Computed values

fluorinated m-HfO2(-111), F areal density 18.3 × 10¹⁴ cm⁻², reaction Hf* + 4 F* + H2O(g) → Hf vacancy + HfF3(OH)(g) + HF(g) at a top Hf atom (originally bonded to 6 F; already out on the surface, 6.3 Å from its lattice site), restructured surface, 1.31 nm² supercell
functional: HSE06-D3(BJ)//r2SCAN+rVV10
remark: r2SCAN+rVV10 missed its lab check on which materials etch; the surface has many rebuilt forms, and lower ones may exist; the surface is metastable, as it has a lower form
overall reaction energy per atom removed: 2.91 eV